Computed values

aluminum nitride (AlN) [P6<sub>3</sub>mc, hexagonal], ordered Be-for-Al substitution (1 per 8 Al sites), wurtzite structure, neutral Al7BeN8 cell of symmetry P3m1, in tension along [0001], other stresses relaxed
functional: r²SCAN
remark: not checked against measurements; the cell distorts with no load, and only one orientation of that was followed; earlier instabilities weren't tested
engineering tensile strain at the peak stress: 16.5 %
change in the ideal tensile strength from the pure host's: -19.3 %

KTO (KTaO<sub>3</sub>) [Pm-3m, cubic], cubic perovskite structure, in tension along [111], other stresses relaxed
functional: RPBE
remark: not checked against measurements; in r2SCAN an instability sets in before the peak
engineering tensile strain at the peak stress: 47.5 %

zirconium monocarbide (ZrC) [Fm-3m, cubic], in tension along [111], other stresses relaxed
functional: PBEsol
remark: not checked against measurements; in r2SCAN an instability sets in before the peak
engineering tensile strain at the peak stress: 35 %

gallium antimonide (GaSb) [F-43m, cubic], in tension along [221], other stresses relaxed
functional: r²SCAN
remark: not checked against measurements
engineering tensile strain at the peak stress: 20 %